With r²SCAN, we obtain for ZrCuSn intermetallic (space group P-6m2) an average DOS within approximately ±0.4 eV of the Fermi level of 0.419 states/eV per atom.
Calculations on a neutral vacant Sr site (VSr) in SrTiPt2Al intermetallic (space group I-4m2) (25 atoms/cell) with HSE yield an average DOS within approximately ±0.4 eV of the Fermi level of 0.684 states/eV per atom.
Calculations on substitutional Co on the Zn site (CoZn) (5-fold site) in ordered BaMg0.5Zn1.5Ga2 (space group C222) (on 1 of 9 sublattice sites) with HSE yield an average DOS within approximately ±0.4 eV of the Fermi level of 0.483 states/eV per atom.
With SG4, we obtain for a neutral H interstitial in BaYZn2Ge2 (space group P63/mmc) (36-atom cell) an average DOS within approximately ±0.4 eV of the Fermi level of 0.463 states/eV per atom.